Calculated properties

Q: What does HISS give for C(O)–H(i) in low quartz (SiO2) (net spin 0 μB at charge +1 and 1 μB at charge 0)?
A: The mass-weighted displacement ΔQ between charge states +1 and 0 is 1.79 amu^½ Å and the maximum ionic displacement between the +1 and 0 charge states is 0.15 Å.

Task: estimate the DD-r2SCAN result for the Mo(Ga) defect in wurtzite GaN (P63mc, #186) (net spin 1 μB at charge +2 and 2 μB at charge +1) (remark: such values missed their lab check).
Answer: classical (Franck-Condon) emission energy for radiative electron capture at charge +2 1.67 eV, vertical excitation energy from the defect level to the CBM, initial charge state +1 2.97 eV, vertical photoluminescence energy for hole capture at charge +1 0.72 eV and vertical hole photoionization energy of the defect in charge state +2 2.02 eV

Task: estimate the ωB97M-V//ωB97X-D3(BJ) result for gaseous NH2Br (name: bromoamine).
Answer: Br 4p character of the excess-electron orbital in the fragmented anion 95 % and spatial extent (rms radius) of the excess-electron orbital in the fragmented anion 1.5 Å

Task: estimate the r2SCAN molecular dynamics result for one impact of a neutral 50 eV Ar atom on HfO2(-111) (monoclinic, clean surface) (incident along the normal, on a line that passes 0.80 Å from O 1.2 Å below the top and 1.59 Å from Hf 1.2 Å below the top, slab at 0 K, depths below the host's highest atom, negative above it) (remark: one trajectory, not a mean).
Answer: projectile depth d(t = 0.8 fs) -2.92 Å, projectile depth d(t = 5 fs) -2.27 Å, projectile depth d(t = 9.2 fs) -1.62 Å, projectile depth d(t = 13.4 fs) -0.97 Å, projectile depth d(t = 17.7 fs) -0.33 Å and projectile depth d(t = 22.7 fs) 0.31 Å

Q: What does transition-state theory on rev-vdW-DF2//r2SCAN+rVV10 give for the reaction SiH3Me → SiH2Me* + H* (opening one of the surface's Si-Si bonds; SiH3Me = methylsilane) on H–Si(110) (every top-layer Si singly H-terminated) (1.25 nm² cell, gas at 10 Pa) (remark: this method missed its lab check on sticking probabilities; with estimated vibrations)?
A: The common logarithm of the forward reaction rate coefficient (per second, from the adsorbed state) at 250 °C is -11.9.

Task: estimate the HSE06 on r2SCAN geometries result for a Ga atom (neighbours O at 1.81, 1.85, 1.88 and 1.94 Å; nearest metal Zn at 2.82 Å; 2.52 Å from the defect) at interstitial H (charge 0; as H on metal; nearest metals Zn at 1.8 Å, Zn at 1.8 Å, Ga at 2.5 Å, Zn at 2.9 Å and Zn at 3.0 Å) in amorphous multicomponent oxide with In, Ga and Zn cations in a mole ratio of 1:1:2 (remark: a learned potential made the glass; the structure isn't a minimum in HSE06; this method's Ga and In couplings were 30 to 70% too small in two measured radicals; the isotropic part lacks core polarization; this form is never the stable one in HSE06).
Answer: a_iso for ⁶⁹Ga -46.3 MHz, smallest-magnitude principal value of the ⁶⁹Ga hyperfine tensor -44.7 MHz, intermediate-magnitude principal component of the gallium-69 hyperfine interaction -45.5 MHz and largest-magnitude ⁶⁹Ga A-tensor principal component -48.7 MHz

Task: estimate the PBEsol result for rutile TiO2 with 2 Al for Ti and 1 O vacancy in 16 formula units (lowest arrangement found, (001) film at -1% biaxial strain, space group Cm) (remark: not checked against measurements; the rutile cell can't hold a distortion that may lower it).
Answer: minimum Γ-point optical phonon wavenumber (47-atom cell, without LO/TO splitting) 43 cm⁻¹ and frequency of the hardest optical Γ mode in the 47-atom cell with no LO-TO correction 892 cm⁻¹

Task: estimate the harmonic transition-state theory on r2SCAN+rVV10//rev-vdW-DF2 result for H2* → 2 H* on Mo(110) (remark: the same calculation in rev-vdW-DF2 missed its lab check on barriers; it probably has a faster way to split).
Answer: log10(k_f/s⁻¹) at 200 °C 13.0, log10(k_f/s⁻¹) at 300 °C 13.1, log10(k_f/s⁻¹) at 400 °C 13.1, base-10 logarithm of the per-site reverse rate constant in s⁻¹ at 300 °C and unit coverages 3.8 and log10 of the fraction of gas-phase collisions with the surface that lead to reaction at 300 °C 0.0

Task: estimate the rev-vdW-DF2 result for the reaction Si(CH3)2(OC(CH3)(CHC(CH3)(O)))* → acac* + Si(CH3)2* on Ru(0001) (acac: acetylacetonate) (remark: this method missed its lab check).
Answer: energy barrier for the surface reaction from the adsorbed initial state 0.43 eV

Task: estimate the DD-PBE0 on r2SCAN geometries result for Sn interstitial in hydrogenated amorphous silicon carbonitride (a-SiCN:H, 39 at.% H) (charge 0, mean over cells) (remark: not checked against measurements; the glass is a bond-switching model; a lower path may be missing; an electronic state is unsure).
Answer: barrier for 10 Å migration out of its deepest site 2.85 eV

Task: estimate the optB88-vdW//rev-vdW-DF2 result for the reaction AlCl3* → AlCl2* + Cl* on Rh(211) (remark: the same calculation in rev-vdW-DF2 missed its lab check; it probably has a faster way to split).
Answer: energy barrier for the surface reaction from the adsorbed initial state 0.02 eV and transition-state level on the energy profile, with the gas-phase reactant as zero -2.92 eV

Q: What does HSE06 on r2SCAN+rVV10 geometries give for a free-standing (010) slab of monoclinic (P21/c) ZrO2 with 6 cation layers (with 1 × (O replaced by 2 F) on each face per 27 Å² cell) (remark: not checked against measurements; the k-mesh can miss a band edge)?
A: The χ (bulk CBM, two-surface average) is 3.80 eV.

Task: estimate the ωB97M-V//ωB97X-D3(BJ) result for anion dissociation (SiF3Cl⁻ → SiF2Cl⁻ + F, gas phase) (remark: not checked against measurements).
Answer: E_diss at 0 K 4.23 eV

Task: estimate the HSE06 on r2SCAN geometries result for an O atom (bonded to 1 In and 2 Zn; 3.43 Å from the defect) at an O vacancy (charge 0; the missing O was bonded to 2 In and 1 Zn; nearest metals In at 2.1 Å, In at 2.2 Å, Zn at 2.5 Å, Zn at 2.8 Å and Zn at 3.6 Å) in InGaZnO4 (amorphous, low density, 4.75 g/cm³) (remark: such values missed their lab check; a learned potential made the glass).
Answer: ¹⁷O NMR quadrupolar coupling parameter C_Q 5.64 MHz

Task: estimate the LDA result for polar orthorhombic (Pca21) HfO2 with N on 3.12% of the anion sites and F on 3.12% of the anion sites (stress-free, Hf32O60N2F2 cell).
Answer: orientationally averaged static dielectric constant, clamped cell 20.9, ε_11^S (static, a = long axis) 19.0, clamped static relative permittivity along b 22.3 and clamped static relative permittivity along the polar axis c 21.3

Task: estimate the PBE0-D3(BJ) result for the gas-phase reaction Ga(acac)3 + H2O → Ga(OH)(acac)2 + Hacac (acac: acetylacetonato).
Answer: transition-state imaginary wavenumber (magnitude) 637 cm⁻¹, TS O-H bond distance (cleaving bond) 1.180 Å, TS Ga-O bond distance (cleaving bond) 2.265 Å, length of the incipient O-H bond at the first-order saddle point 1.230 Å and length of the incipient Ga-O bond at the first-order saddle point 1.973 Å

Q: What does r2SCAN+rVV10 give for a Pca2_1 Hf0.5Zr0.5O2(001) ferroelectric capacitor with Si-terminated CoSi2(001) electrodes under short-circuit boundary conditions (16 cation planes thick, ordered alloy, fluorite-type CoSi2 strained to fit the film, abrupt single-domain model, polarization counted from cubic fluorite, planes counted from the interface that the polarization points away from) (remark: not checked against measurements; the electrode is strained by up to 5.1%)?
A: The electronic density of states D(E_F) in cation layer 13 is 2.7e-05 per eV per cation, the electronic density of states D(E_F) in cation layer 14 is 0.00038 per eV per cation, the electronic density of states D(E_F) in cation layer 15 is 0.0048 per eV per cation and the electronic density of states D(E_F) in cation layer 16 is 0.14 per eV per cation.

Q: What does r2SCAN give for an O atom (bonded to 1 In, 1 Ga and 2 Zn; 2.68 Å from the defect) at an O vacancy holding two H (charge +2; as one H on metal and a hydroxyl; the missing O was bonded to 1 In, 1 Ga and 2 Zn; nearest metals Zn at 1.7 Å, Ga at 2.0 Å, Zn at 2.1 Å, In at 3.0 Å and Ga at 3.4 Å) in amorphous multicomponent oxide with In, Ga and Zn cations in a mole ratio of 3:1:2 (remark: such values missed their lab check; a learned potential made the glass; includes a lasting rearrangement of the glass)?
A: The ¹⁷O NMR quadrupolar coupling parameter C_Q is 2.65 MHz and the quadrupolar asymmetry parameter η_Q is 0.62.

Task: estimate the ωB97X-D3(BJ) result for gaseous SiCl3(OMe) (name: trichloro(methoxy)silane).
Answer: maximum Cl–Si–O valence angle 111 °

Q: What does HSE06 on r2SCAN geometries give for an O atom (bonded to 3 In and 1 Zn; 3.85 Å from the defect) at an O vacancy holding one H (charge -1; as H on metal; the missing O was bonded to 2 In and 1 Ga; nearest metals Ga at 1.5 Å, In at 1.7 Å, In at 2.3 Å, Ga at 3.8 Å and In at 3.9 Å) in amorphous In-Ga-Zn oxide (In:Ga:Zn = 2:1:1) (remark: such values missed their lab check; a learned potential made the glass; metals trap two of the electrons, and in HSE06 such forms are almost never as stable as charge +1)?
A: The ¹⁷O NMR quadrupolar coupling parameter C_Q is -1.90 MHz.

Q: What does r2SCAN give for the O(N) defect in wurtzite InN (charge +1)?
A: The minimum principal value of the onsite force-constant tensor Φ_ii of the oxygen atom is 8.2 eV/Å², the middle eigenvalue of the on-site force-constant matrix of O is 8.4 eV/Å² and the largest eigenvalue of the on-site force-constant matrix of O is 8.4 eV/Å².

Task: estimate the optB88-vdW//r2SCAN+rVV10 result for the reaction O-[C4H12NSi]* + HfCl4 → O-HfCl3* + [C4H12NSi]Cl at a full inhibitor layer of bis(dimethylamino)dimethylsilane (bound by SiMe2(NMe2)2 + H* → SiC4H12N* + C2H7N; 1.8 per nm²), less one molecule per cell, on amorphous Al2O3 with 7.2 OH per nm² (1.11 nm² cell) (remark: not checked against measurements; one patch of a glass that a learned potential made; the slab has a lower form).
Answer: final-state energy with products adsorbed, relative to reactants at infinite separation -1.06 eV and reaction energy including product desorption, relative to the separated reactants 0.22 eV

Q: What does RPBE//r2SCAN+rVV10 give for the ligand transfer F* + Si(CH3)4 → CH3* + SiF(CH3)3, which hands CH3 to a top La atom (originally bonded to 9 F) on (0001)-oriented LaF3 surface (1.33 nm² cell) (remark: r2SCAN+rVV10 missed its lab check on barriers)?
A: The barrier height measured from the adsorbed state is 2.39 eV and the transition state energy with respect to the separated reactants is 2.98 eV.

Q: What does ωB97M-V//ωB97X-D3(BJ) give for gaseous WO2(OH) (name: hydroxodioxotungsten)?
A: The W(5d) character of the hole left by vertical ionisation is 54 %, the W(6s) character of the hole left by vertical ionisation is 30 %, the O(2p) character of the hole left by vertical ionisation is 12 %, the proportion of the orbital vacated on vertical ionisation lying outside the occupied shells of the free atoms is 4 % and the r_rms (ionized orbital, vertical ionization) is 1.4 Å.

Q: What does r2SCAN+rVV10 give for isolated Sb atom on substrate-free 1H-MoS2 single layer with a through-thickness S divacancy, one S atom missing from each face at the same lateral site (at the transition state for passing through)?
A: The out-of-plane distance from the center plane of the sheet is 0.00 Å, the Bader charge of Sb is -0.10 e, the Hirshfeld spin moment of Sb is 0.00 Bohr magnetons, the total spin moment of the cell is 1 Bohr magnetons, the minimum Sb–Mo separation is 2.50 Å and the ΔE_def(sheet) is 4.99 eV.

Task: estimate the ωB97M-V//r2SCAN+rVV10 result for the etch reaction LiF(s) + pyridine(g) → LiF(py)(g) (py = pyridine) of LiF (bulk) (Fm-3m) (remark: only r2SCAN+rVV10 has a lab check's verdict).
Answer: overall reaction energy per atom removed 1.97 eV

Q: What does optB88-vdW//rev-vdW-DF2 give for *Mo(NH)F4 → *Mo(HF)NF3 on β-Mo2N(001) (Mo/N termination) (remark: this method puts whole depositions too far uphill)?
A: The reaction energy at infinite separation of the adsorbed species is 1.14 eV.

Task: estimate the HSE06 result for the Va(In) defect in zinc-blende InP (net spin 1 μB at charge 0 and 2 μB at charge -1, in a metastable form at charge 0) (remark: the same atoms are lower as another defect; may be a broken-symmetry spin state; the spin is unsure; such energies were too low in their lab check).
Answer: classical (Franck-Condon) emission energy for radiative electron capture at charge 0 0.64 eV and vertical hole photoionization energy of the defect in charge state 0 0.71 eV

Task: estimate the r2SCAN result for the N(i) defect in RhSi (Pnma, #62) (under 1 bar of N2, if no compound forms) (remark: not checked against measurements).
Answer: log10 of the nitrogen solubility (atoms per host atom) at 100 °C -32.9, log10 of the nitrogen solubility (atoms per host atom) at 400 °C -20.4 and log10 of the nitrogen solubility (atoms per host atom) at 800 °C -14.6

Q: What does PBE0-D3(BJ) give for the gas-phase reaction As(OMe)3 → As(OMe)2 + OMe (remark: not checked against measurements)?
A: The bond dissociation enthalpy (BDE) at 298 K is 304.7 kJ/mol and the reaction entropy at 298 K and 1 bar is 172 J/(mol K).

Task: estimate the r2SCAN result for a freestanding 1.24 nm thick membrane with (111) surface orientation, made of Cu (Fm-3m, #225) (6 atomic layers, with 9 O atoms/nm² adsorbed in an ordered layer on the top face) (remark: this method missed its lab check on elements' work functions; magnetic here, unlike the bulk, perhaps spuriously).
Answer: work function Φ averaged over both faces 5.80 eV

Task: estimate the LAK result for Cl on O's site in a stack of amorphous HfO2 between TaN(001) electrodes with 4.8 more O per nm² (2.0 Å from the electrode's outer plane at interface 1, at a site bonded to 2 Hf + 1 Ta, 8.0×10¹³ per cm²) (remark: one site in one model; includes a wider rearrangement of the stack; not checked against measurements).
Answer: E_f at the electrode's E_F (Cl2 and O2 molecule references) 3.69 eV